DFT (PBEsol) gives GeSi3O8 in C2 (-2.4% biaxial strain in the (100) plane, other dimensions held) a mean nearest-neighbour (NN) spacing of 1.634 Å, a shortest Ge–neighbor distance in the first coordination shell of 1.741 Å and a largest Ge–ligand distance in the first coordination shell of 1.743 Å.